{"formula": "Li2Mn3GeO6", "sg": "P31m", "xc": "r²SCAN+U", "E_f [eV atom⁻¹]": -2.06}
{"formula": "BaGa2TiO6", "sg": "R-3m", "xc": "r2SCAN", "E_f [eV atom⁻¹]": -2.71}
{"formula": "Ta2VBi", "sg": "P4/nmm", "xc": "r²SCAN+rVV10", "E_f [eV atom⁻¹]": 0.09}
{"formula": "triplatinum tetroxide", "sg": "Cmmm", "xc": "r2SCAN", "E_f [eV atom⁻¹]": -0.53, "experiment": "Pt3O4 (phase not stated): formation enthalpy -39 kcal/mol (298 K)"}
{"formula": "Ni2Te3O8", "sg": "C2/c", "xc": "r²SCAN+U", "E_f [eV atom⁻¹]": -1.23}
{"formula": "Mn4GeSe2", "sg": "P-3m1", "xc": "r2SCAN", "E_f [eV atom⁻¹]": -0.57}
{"formula": "Cd2Zr3B4", "sg": "R3m", "xc": "r2SCAN", "E_f [eV atom⁻¹]": -0.74}
{"formula": "Zr2TiN4", "sg": "Pnma", "xc": "r2SCAN", "E_f [eV atom⁻¹]": -1.73}
{"formula": "In2Ni2O5", "sg": "C2/m", "xc": "r²SCAN+U", "E_f [eV atom⁻¹]": -1.53}
{"formula": "Mo7B2", "sg": "P4/mbm", "xc": "r2SCAN", "E_f [eV atom⁻¹]": 0.08}
{"formula": "Sn2CaP2", "sg": "R-3m", "xc": "rev-vdW-DF2", "E_f [eV atom⁻¹]": -0.58}
{"formula": "Bi4Ag2PdLa2", "sg": "P2_1/m", "xc": "r²SCAN+rVV10", "E_f [eV atom⁻¹]": -0.63}
{"formula": "CuFe2O4", "sg": "Imma", "xc": "r²SCAN+U", "E_f [eV atom⁻¹]": -1.41, "experiment": "CuFe2O4 (phase not stated): formation enthalpy -230.69 kcal/mol (single crystal, 298 K)"}
{"formula": "PdCoGe", "sg": "Pnma", "xc": "PBEsol", "E_f [eV atom⁻¹]": -0.35}
{"formula": "Fe2Ca2As3P", "sg": "Pm", "xc": "r2SCAN", "E_f [eV atom⁻¹]": -0.77}
{"formula": "VTiCa2N4", "sg": "P4mm", "xc": "r2SCAN", "E_f [eV atom⁻¹]": -1.46}
{"formula": "Bi12Rh3Fe", "sg": "R-3", "xc": "LDA", "E_f [eV atom⁻¹]": -0.07}
{"formula": "AlFeCu2O4", "sg": "R-3m", "xc": "r²SCANh", "E_f [eV atom⁻¹]": -1.81}
{"formula": "elemental gallium", "sg": "P6/mmm", "xc": "r2SCAN", "E_f [eV atom⁻¹]": 0.16}
{"formula": "GaCu3", "sg": "I4/mmm", "case": "spin-restricted", "xc": "r2SCAN", "E_f [eV atom⁻¹]": -0.10}
{"formula": "CrAu2PtO6", "sg": "Pc", "xc": "r²SCAN+U", "E_f [eV atom⁻¹]": -0.90}
{"formula": "MgSc3Si", "sg": "I4/mcm", "xc": "r2SCAN", "E_f [eV atom⁻¹]": -0.32}
{"formula": "MgVN2", "sg": "R-3m", "xc": "PBEsol", "E_f [eV atom⁻¹]": -1.08}
{"formula": "Fe4NaSb12", "sg": "P4/mmm", "xc": "r2SCAN", "E_f [eV atom⁻¹]": 0.14}